DFT results

EAM (force field) run on TiNi4Pt (F-43m) finished: shear modulus (Hill average) = 73.65 GPa, Young's modulus (Hill average) = 195.4 GPa, elastic constant C11 = 270.8 GPa, elastic constant C12 = 146.8 GPa, elastic constant C44 = 82.64 GPa, Poisson's ratio (Hill average) = 0.327
MACE-MPA-0 (machine-learned potential) run on Hf2MoAu (Fm-3m) finished: shear modulus (Hill average) = 72.17 GPa, Young's modulus (Hill average) = 190.3 GPa, elastic constant C11 = 232.4 GPa, elastic constant C12 = 146.0 GPa, elastic constant C44 = 101.8 GPa, Poisson's ratio (Hill average) = 0.319
PET-OMAD-S (machine-learned potential) run on YTiB4 (Pmmm) finished: shear modulus (Hill average) = 171.8 GPa, Young's modulus (Hill average) = 401.1 GPa, highest zone-centre vibration of the computed cell = 886.1 cm⁻¹, energy of mixing from YB2 and TiB2 in the P6/mmm structure = 77.37 meV/atom, Poisson's ratio (Hill average) = 0.167, longitudinal speed of sound in a polycrystal = 9.342 km/s
DFT (PBEsol) run on Rb2AuBi (Cmcm) finished: shear modulus (Hill average) = 5.79 GPa, Young's modulus (Hill average) = 15.30 GPa, Poisson's ratio (Hill average) = 0.322, longitudinal speed of sound in a polycrystal = 1.875 km/s, transverse speed of sound in a polycrystal = 0.961 km/s
DFT (PBEsol) run on Be2Sn2P3Sb (C2) finished: shear modulus (Hill average) = 44.80 GPa, Young's modulus (Hill average) = 110.8 GPa, Poisson's ratio (Hill average) = 0.237, longitudinal speed of sound in a polycrystal = 5.324 km/s, transverse speed of sound in a polycrystal = 3.127 km/s
SevenNet-0 (machine-learned potential) run on InAl3NSb3 (R3m) finished: shear modulus (Hill average) = 9.92 GPa, Young's modulus (Hill average) = 27.88 GPa, elastic constant C11 = 66.20 GPa, elastic constant C12 = 50.31 GPa, elastic constant C13 = 35.31 GPa, elastic constant C33 = 71.08 GPa
DFT (PBEsol) run on BaLaPt2Zn2 (P-3m1) finished: shear modulus (Hill average) = 14.99 GPa, Young's modulus (Hill average) = 41.95 GPa, elastic constant C11 = 106.4 GPa, elastic constant C12 = 86.08 GPa, elastic constant C13 = 51.52 GPa, elastic constant C33 = 70.59 GPa
rVV10 run on VTeCl (C2/m) finished: shear modulus (Hill average) = 20.40 GPa, Young's modulus (Hill average) = 51.50 GPa, Poisson's ratio (Hill average) = 0.263
PET-MAD-S 1.6 (machine-learned potential) run on Ga2Al2As3Sb (Fmm2) finished: shear modulus (Hill average) = 36.97 GPa, Young's modulus (Hill average) = 92.72 GPa, Poisson's ratio (Hill average) = 0.254, Vickers hardness (empirical estimate) = 5.583 GPa, longitudinal speed of sound in a polycrystal = 4.934 km/s, transverse speed of sound in a polycrystal = 2.834 km/s
EAM (force field) run on Ta8Al (I4/mmm) finished: shear modulus (Hill average) = 60.17 GPa, Young's modulus (Hill average) = 161.1 GPa, elastic constant C11 = 225.0 GPa, elastic constant C12 = 138.4 GPa, elastic constant C13 = 136.5 GPa, elastic constant C33 = 220.7 GPa
DFT (PBEsol) run on Sr2Ag2HfSe5 (C2/m) finished: shear modulus (Hill average) = 26.55 GPa, Young's modulus (Hill average) = 69.59 GPa, Poisson's ratio (Hill average) = 0.310, longitudinal speed of sound in a polycrystal = 3.825 km/s, transverse speed of sound in a polycrystal = 2.005 km/s, elastic Debye temperature = 230.7 K
MACE-MPA-0 (machine-learned potential) run on Zn5SSe4 (I4/mmm) finished: shear modulus (Hill average) = 35.88 GPa, Young's modulus (Hill average) = 92.01 GPa, elastic constant C11 = 119.8 GPa, elastic constant C12 = 41.99 GPa, elastic constant C13 = 49.45 GPa, elastic constant C33 = 112.1 GPa
PET-OMAD-S (machine-learned potential) run on HfZr3H8 (I4/mmm) finished: shear modulus (Hill average) = 24.44 GPa, Young's modulus (Hill average) = 69.21 GPa, elastic constant C11 = 169.8 GPa, elastic constant C12 = 133.6 GPa, elastic constant C13 = 122.4 GPa, elastic constant C33 = 147.3 GPa
SevenNet-l3i5 (machine-learned potential) run on W2Rh (Fd-3m) finished: shear modulus (Hill average) = 103.4 GPa, Young's modulus (Hill average) = 281.3 GPa, elastic constant C11 = 421.7 GPa, elastic constant C12 = 290.7 GPa, elastic constant C44 = 140.5 GPa, Poisson's ratio (Hill average) = 0.360
DFT (PBEsol) run on ZnGa2SnN4 (Pmm2) finished: shear modulus (Hill average) = 79.78 GPa, Young's modulus (Hill average) = 205.6 GPa, Poisson's ratio (Hill average) = 0.288, longitudinal speed of sound in a polycrystal = 6.499 km/s, transverse speed of sound in a polycrystal = 3.545 km/s, elastic Debye temperature = 508.4 K
PET-OMat-S (machine-learned potential) run on MgSc3Co2 (P4/mmm) finished: shear modulus (Hill average) = 37.08 GPa, Young's modulus (Hill average) = 94.73 GPa, elastic constant C11 = 142.9 GPa, elastic constant C12 = 42.86 GPa, elastic constant C13 = 52.00 GPa, elastic constant C33 = 79.65 GPa
Stillinger-Weber (force field) run on Hg3Zn3SeS3Te2 (Cm) finished: shear modulus (Hill average) = 25.71 GPa, Young's modulus (Hill average) = 68.56 GPa, highest zone-centre vibration of the computed cell = 415.4 cm⁻¹, energy of mixing from Hg3Zn3Se4Te2 and Hg3Zn3S4Te2 in the Cm structure = 0.230 meV/atom, Poisson's ratio (Hill average) = 0.334, longitudinal speed of sound in a polycrystal = 3.943 km/s
SOGGA run on Ra4TeSeF4 (Cmmm) finished: shear modulus (Hill average) = 19.43 GPa, Young's modulus (Hill average) = 50.54 GPa, highest zone-centre vibration of the computed cell = 275.4 cm⁻¹, energy of mixing from Ra2TeF2 and Ra2SeF2 in the I4/mmm structure = 9.257 meV/atom, Poisson's ratio (Hill average) = 0.301, longitudinal speed of sound in a polycrystal = 3.035 km/s
PET-OMat-S+D3(BJ) (machine-learned potential) run on BaAg2HfSe2S2 (C2) finished: shear modulus (Hill average) = 8.66 GPa, Young's modulus (Hill average) = 24.02 GPa, highest zone-centre vibration of the computed cell = 356.1 cm⁻¹, energy of mixing from BaAg2HfSe4 and BaAg2HfS4 in the I222 structure = 3.645 meV/atom, Poisson's ratio (Hill average) = 0.387, longitudinal speed of sound in a polycrystal = 2.783 km/s
SevenNet-0 (machine-learned potential) run on BeZnHg4TeSe5 (Cm) finished: shear modulus (Hill average) = 13.71 GPa, Young's modulus (Hill average) = 37.34 GPa, highest zone-centre vibration of the computed cell = 449.5 cm⁻¹, energy of mixing from Be2Hg4TeSe5 and Zn2Hg4TeSe5 in the Cm structure = 4.611 meV/atom, Poisson's ratio (Hill average) = 0.362, longitudinal speed of sound in a polycrystal = 3.015 km/s
PET-OMAD-S (machine-learned potential) run on Pd7Zn (Fm-3m) finished: shear modulus (Hill average) = 46.77 GPa, Young's modulus (Hill average) = 129.3 GPa, elastic constant C11 = 212.7 GPa, elastic constant C12 = 168.3 GPa, elastic constant C44 = 76.56 GPa, Poisson's ratio (Hill average) = 0.382
PET-OMAD-S (machine-learned potential) run on ScGaAlN3 (I4mm) finished: shear modulus (Hill average) = 149.4 GPa, Young's modulus (Hill average) = 363.2 GPa, elastic constant C11 = 426.2 GPa, elastic constant C12 = 36.47 GPa, elastic constant C13 = 158.3 GPa, elastic constant C33 = 366.7 GPa
PET-OMat-S (machine-learned potential) run on Ga4SbAsBi2 (I-4) finished: shear modulus (Hill average) = 24.82 GPa, Young's modulus (Hill average) = 61.73 GPa, highest zone-centre vibration of the computed cell = 218.9 cm⁻¹, energy of mixing from Ga2SbBi and Ga2AsBi in the I-42d structure = 2.466 meV/atom, Poisson's ratio (Hill average) = 0.243, longitudinal speed of sound in a polycrystal = 3.442 km/s
DFT (PBEsol) run on Zn8S5Te3 (P3m1) finished: shear modulus (Hill average) = 28.39 GPa, Young's modulus (Hill average) = 74.16 GPa, elastic constant C11 = 103.2 GPa, elastic constant C12 = 45.29 GPa, elastic constant C13 = 38.02 GPa
DFT (PBEsol) run on Ba2ScTaO6 (P4/mmm) finished: shear modulus (Hill average) = 100.3 GPa, Young's modulus (Hill average) = 248.6 GPa, elastic constant C11 = 281.3 GPa, elastic constant C12 = 94.10 GPa, elastic constant C13 = 88.11 GPa
PET-OMat-S (machine-learned potential) run on Pd2CuSn2 (P-3m1) finished: shear modulus (Hill average) = 16.95 GPa, Young's modulus (Hill average) = 47.95 GPa, elastic constant C11 = 111.3 GPa, elastic constant C12 = 88.72 GPa, elastic constant C13 = 67.91 GPa, elastic constant C33 = 175.7 GPa
Stillinger-Weber (force field) run on Cd2Zn2SeTe3 (P3m1) finished: shear modulus (Hill average) = 22.56 GPa, Young's modulus (Hill average) = 59.04 GPa, elastic constant C11 = 79.44 GPa, elastic constant C12 = 37.03 GPa, elastic constant C13 = 34.58 GPa, elastic constant C33 = 92.05 GPa
DFT (PBEsol) run on Cd2GeSe4 (I-4) finished: shear modulus (Hill average) = 17.45 GPa, Young's modulus (Hill average) = 44.81 GPa, elastic constant C11 = 54.80 GPa, elastic constant C12 = 35.27 GPa, elastic constant C13 = 24.50 GPa
PET-OMAD-S (machine-learned potential) run on TaCuAl2 (P4/mmm) finished: shear modulus (Hill average) = 74.95 GPa, Young's modulus (Hill average) = 191.6 GPa, elastic constant C11 = 222.7 GPa, elastic constant C12 = 109.7 GPa, elastic constant C13 = 99.56 GPa, elastic constant C33 = 234.7 GPa
DFT (PBEsol) run on CaHgF4 (P4/mmm), 1 + 1 superlattice finished: shear modulus (Hill average) = 27.29 GPa, Young's modulus (Hill average) = 74.68 GPa, Poisson's ratio (Hill average) = 0.368, longitudinal speed of sound in a polycrystal = 4.543 km/s, transverse speed of sound in a polycrystal = 2.075 km/s, elastic Debye temperature = 290.1 K
PET-MAD-S 1.6 (machine-learned potential) run on Cu2GeS2Se (Imm2) finished: shear modulus (Hill average) = 29.28 GPa, Young's modulus (Hill average) = 77.16 GPa, Poisson's ratio (Hill average) = 0.318, longitudinal speed of sound in a polycrystal = 4.730 km/s, transverse speed of sound in a polycrystal = 2.445 km/s, elastic Debye temperature = 303.4 K
MACE-MPA-0 (machine-learned potential) run on Ba3Ag2Cd2As4 (P-3m1) finished: shear modulus (Hill average) = 26.73 GPa, Young's modulus (Hill average) = 67.03 GPa, elastic constant C11 = 93.82 GPa, elastic constant C12 = 30.59 GPa, elastic constant C13 = 25.26 GPa, elastic constant C33 = 65.90 GPa